DFT results

When LaAlF₆ in R3̄, No. 148 is calculated with GGA-PBEsol, the elastic modulus C33 is 39.33 GPa, the elastic modulus C44 is 19.02 GPa, the Poisson's ratio (Hill) is -0.171, the speed of sound (longitudinal, polycrystalline) is 2.877 km s⁻¹, the vt (polycrystal) is 2.178 km s⁻¹ and the elastic-constant Debye temperature TD is 268.8 K.
When BaYPd₂P₂ in P3̄m1, No. 164 is calculated with GGA-PBEsol, the elastic modulus C33 is 132.4 GPa, the elastic modulus C44 is 37.39 GPa, the isotropically averaged Drude plasma energy is 3.663 eV, the in-plane Drude plasma frequency is 4.465 eV, the free-carrier plasma energy in the c direction is 0.617 eV and the direction-averaged resistivity scaling figure of merit (ρ0λ) is 25.57 10⁻¹⁶ Ω m².